{"compound": "cerussite (PbCO3)", "space_group": "Pnma", "method": "r²SCAN", "formation energy from the elements [eV per atom]": -1.5, "measured": "formation enthalpy -699.1 kJ/mol (orthorhombic, 298 K)"}
{"compound": "LuOsSi", "space_group": "Pnma, no. 62", "method": "r²SCAN", "formation energy from the elements [eV per atom]": -0.8}
{"compound": "HfNF", "space_group": "P2_1/m, no. 11", "method": "r²SCAN", "formation energy from the elements [eV per atom]": -2.8}
{"compound": "Zr2Au", "space_group": "I4/mmm, no. 139", "method": "r²SCAN+rVV10", "formation energy from the elements [eV per atom]": -0.4}
{"compound": "Tb3CuSnS7", "space_group": "P6_3, no. 173", "method": "r²SCAN", "formation energy from the elements [eV per atom]": -1.7}
{"compound": "BiMgAsTe4", "space_group": "C2/m", "method": "r²SCAN+rVV10", "formation energy from the elements [eV per atom]": -0.4}
{"compound": "Li3La2P3", "space_group": "R-3m, no. 166", "method": "r²SCAN", "formation energy from the elements [eV per atom]": -1.3}
{"compound": "SrAgSF", "space_group": "Ibca, no. 73", "method": "r²SCAN", "formation energy from the elements [eV per atom]": -2.3}
{"compound": "chalcopyrite CuGaTe2", "method": "r²SCAN+rVV10", "formation energy from the elements [eV per atom]": -0.3, "measured": "formation enthalpy -168.2 kJ/mol"}
{"compound": "AgZnF5", "space_group": "P-1", "method": "r²SCAN+rVV10", "formation energy from the elements [eV per atom]": -1.8}
{"compound": "CaIn2Te4", "space_group": "Cccm", "method": "r²SCAN+rVV10", "formation energy from the elements [eV per atom]": -0.8}
{"compound": "Bi2O2S", "space_group": "Pnnm, no. 58", "method": "r²SCAN+rVV10", "formation energy from the elements [eV per atom]": -1.1}
{"compound": "Li2PdCl6", "space_group": "C2/m, no. 12", "method": "vdW-DF-cx", "formation energy from the elements [eV per atom]": -1.2}
{"compound": "Y2MgGa2", "space_group": "P4/mbm, no. 127", "method": "r²SCAN", "formation energy from the elements [eV per atom]": -0.6}
{"compound": "K6Zn2O5", "space_group": "P42/mnm", "method": "r²SCAN", "formation energy from the elements [eV per atom]": -1.4}
{"compound": "Zn3WN4", "space_group": "Pmn2_1, no. 31", "method": "r²SCAN", "formation energy from the elements [eV per atom]": -0.4}
{"compound": "Y2WO6", "space_group": "Ccce, no. 68", "method": "r²SCAN", "formation energy from the elements [eV per atom]": -3.3, "measured": "Y2WO6 (P2/c): formation enthalpy -2929 kJ/mol"}
{"compound": "HfTi2", "space_group": "P6/mmm, no. 191", "method": "r²SCAN", "formation energy from the elements [eV per atom]": 0.0}
{"compound": "Li2Zn2(CO3)3", "space_group": "C2, no. 5", "method": "r²SCAN", "formation energy from the elements [eV per atom]": -1.7}
{"compound": "ZnSb2F12", "space_group": "R-3", "method": "r²SCAN+rVV10", "formation energy from the elements [eV per atom]": -2.5}
{"compound": "Ra5Sc4O11", "space_group": "Cmce, no. 64", "method": "r²SCAN", "formation energy from the elements [eV per atom]": -3.2}
{"compound": "BaPb2O5", "space_group": "C2/c, no. 15", "method": "r²SCAN+rVV10", "formation energy from the elements [eV per atom]": -1.5}
{"compound": "Ba4Pt3Au", "space_group": "P-3m1", "method": "r²SCAN", "formation energy from the elements [eV per atom]": -0.9}
{"compound": "K2Ag3Ca3Br11", "space_group": "Cm, no. 8", "method": "r²SCAN+rVV10", "formation energy from the elements [eV per atom]": -1.6}